Calculated properties

Q: What does PBE give for MoFe (Pm$\bar{3}$m)?
A: The bulk modulus K is 217 GPa.

Task: estimate the PBEsol result for Al$_{3}$Cu$_{3}$Co (Imm2) (+0.75% equibiaxial strain in (100)) (remark: doubtful).
Answer: direction-averaged in-plane stress σ$_{ip}$ (positive for tension) 1.662 GPa

Task: estimate the PBEsol result for Sn$_{2}$MgO$_{5}$ (Cmcm).
Answer: E$_{form}$ -2.00 eV atom⁻¹

Q: What does PET-MAD-S 1.6 (machine-learned potential) give for NbTi$_{9}$ (P$\bar{6}$m2) (under uniaxial strain of -1.5% in the [0001] direction)?
A: The average volume per atom is 17.5 Å3/atom.